monoclinic hafnia (P2₁/c), Sc_Hf–Zr_Hf pair, charge state -1 / r2SCAN (remark: such values missed their lab check) / initial-state O 1s core-level shift ΔEB with respect to the perfect crystal for the atom at 0.6 Å from the defect centre: -0.44 eV / initial-state O 1s core-level shift ΔEB with respect to the perfect crystal for the atom at 2.3 Å from the defect centre: -0.40 eV / initial-state O 1s core-level shift ΔEB with respect to the perfect crystal for the atom at 2.4 Å from the defect centre: -0.16 eV / initial-state O 1s core-level shift ΔEB with respect to the perfect crystal for the atom at 2.5 Å from the defect centre: -0.44 eV / initial-state chemical shift of the O 1s binding energy with respect to the defect-free host, averaged over 2 atoms located 2.9 Å from the center of the defect: -0.15 eV / oxygen 1s initial-state core-level shift (CLS) in binding energy with respect to the pristine crystal, for the one atom with the lower value among 2 inequivalent types 3.0 Å from the center of the defect: -0.44 eV
monoclinic zirconium dioxide, Cl_O–La_Zr pair, O site (3 × Zr, 2.05–2.16 Å), q = 0 / r2SCAN (remark: such values missed their lab check) / initial-state chemical shift of the O 1s binding energy with respect to the defect-free host, averaged over 3 atoms located 2.3 Å from the center of the defect: -0.16 eV / initial-state O 1s core-level shift ΔEB with respect to the perfect crystal for the atom at 2.7 Å from the defect centre: -0.28 eV / initial-state O 1s core-level shift ΔEB with respect to the perfect crystal for the atom at 3.0 Å from the defect centre: -0.08 eV / initial-state O 1s core-level binding energy shift relative to pristine bulk for an atom 3.5 Å from the defect center (3rd highest value among 3 inequivalent site types at that distance): -0.27 eV / initial-state chemical shift of the oxygen 1s binding energy with respect to the defect-free host, averaged over 2 atoms 3.5 Å from the defect centre (2nd of 3 environments at that distance in descending order of value): -0.12 eV / initial-state ΔEB(O 1s), defective minus perfect crystal, for a single atom 3.5 Å from the defect centre (highest signed value of 3 site types there): -0.05 eV
C-type yttria, Ge_Y–Zr_Y pair, defect charge 0, sites: Y (6 × O at 2.28 Å) and Y (6 × O at 2.25–2.33 Å) / r2SCAN (remark: such values missed their lab check) / oxygen 1s initial-state core-level shift (CLS) in binding energy with respect to the pristine crystal, for the one atom with the lower value among 2 inequivalent types 1.6 Å from the center of the defect: -0.18 eV / initial-state O 1s core-level binding energy shift relative to the pristine crystal for an atom 1.6 Å from the defect center (higher value of 2 inequivalent site types at that distance): -0.05 eV / initial-state O 1s core-level shift ΔEB with respect to the perfect crystal for the atom at 2.6 Å from the defect centre: 0.39 eV / initial-state O 1s core-level shift ΔEB with respect to the perfect crystal for the atom at 3.0 Å from the defect centre: 0.07 eV / initial-state O 1s core-level shift ΔEB with respect to the perfect crystal for the atom at 3.1 Å from the defect centre: 0.19 eV / initial-state O 1s core-level shift ΔEB with respect to the perfect crystal for the atom at 3.3 Å from the defect centre: -0.62 eV